formula & symmetry & method & E$_{form}$ [eV/atom] \\
\hline
LaAl$_4$Cm$_3$O$_{12}$ & R32 & r²SCAN & -3.51 \\